| formula | case | method | remark | result |
|---|---|---|---|---|
| a-InGaZnO₄ | O atom (neighbours Ga at 1.91 Å (which has 3 O), Zn at 2.02 Å (4 O), Zn at 2.07 Å (4 O), Zn at 2.08 Å (4 O); 2.74 Å from the defect) at an O vacancy (charge 0; the missing O was bonded to 2 Ga and 1 Zn; nearest metals Ga at 1.4 Å, Ga at 1.5 Å, Zn at 2.8 Å, In at 2.9 Å and In at 3.4 Å), smeared by 1 eV, energy axis anchored to the peak position measured for ZnO | r2SCAN with half a core hole | such values missed their lab check; a learned potential made the glass; includes a lasting rearrangement of the glass | O K-edge onset energy (σ = 0.25 Mb) 531.87 eV; normalized first moment of the O K-edge XAS spectrum over 528–548 eV 538.77 eV; energy of the 1st of 3 peaks in the oxygen K-edge X-ray absorption spectrum 534.4 eV; O K-edge absorption peak energy (2nd of 3 peaks) 537.8 eV; E_peak (O K-edge absorption, peak 3 of 3) 545.8 eV |
| unsupported (101) slab of rutile TiO₂ (space group P42/mnm) containing 7 cation layers | bare surfaces | r2SCAN+rVV10 | not checked against measurements; the k-mesh can miss a band edge | ionisation energy (mean of both faces) 6.92 eV; χ (mean of both faces) 4.60 eV; theoretical VBM–CBM gap (counting any surface states) 2.33 eV |